Simulation summary

Formula	Symmetry	System	Functional	Remark	Result
As2TeSe2	C2/m, No. 12	-	r²SCAN and r²SCAN+rVV10	-	static dielectric constant ε0 74.0
NaSmCoWO6	P2_1, No. 4	-	r²SCAN+U	-	root-mean-square displacement of cobalt atoms along a at 298 K 0.069 Å; rms vibrational amplitude of Co in the b direction at 298 K 0.071 Å; rms displacement of Co along c at 298 K 0.068 Å; root-mean-square displacement of tungsten atoms along a at 298 K 0.059 Å; rms vibrational amplitude of W in the b direction at 298 K 0.059 Å; rms displacement of W along c at 298 K 0.058 Å
NaBeSb	P6_3/mmc, No. 194	at 600 K	r2SCAN	-	median group speed of heat-carrying modes in the direction of best heat conduction 2.3 km/s; τ_median of heat carriers along the axis of largest κ 4.6 ps
SbTeSe	C2/m	holes	HSE06+SOC	-	maximum PF/τ at 300 K 29 ×10¹⁰ W/(m K² s); maximum PF/τ at 600 K 64 ×10¹⁰ W/(m K² s); maximum PF/τ at 900 K 85 ×10¹⁰ W/(m K² s)
Ba4Ir3O10	P2_1/c, No. 14	-	r2SCAN	-	rms atomic displacement of barium per Cartesian direction at 298 K 0.095 Å; rms atomic displacement of iridium per Cartesian direction at 298 K 0.064 Å; rms atomic displacement of oxygen per Cartesian direction at 298 K 0.096 Å
Ba2SnTe3	C2/c	-	HSE06	-	ε∞ 7.51; refractive index (RI) 2.74; birefringence Δn 0.152; reflectance in the transparent region below the gap 0.216; electronic polarizability 39.4 Å³ per formula unit
C4H7N8NaO3	P-1, No. 2	p-type carriers	HSE06+SOC	The holes are so heavy that they may hop rather than move in bands, which the calculation assumes	Seebeck coefficient α for a doping density of 1e+18/cm³ at 600 K 738 μV/K; Seebeck coefficient α for a doping density of 1e+19/cm³ at 600 K 540 μV/K; Seebeck coefficient α for a doping density of 1e+20/cm³ at 600 K 340 μV/K; Seebeck coefficient α for a doping density of 1e+21/cm³ at 600 K 131 μV/K
YbClF	P4/nmm, No. 129	at 300 K	r2SCAN	-	frequency ω at which the normalized cumulative κL of 100 nm grains reaches 50% 65 cm-1; frequency ω at which the normalized cumulative κL of 100 nm grains reaches 90% 276 cm-1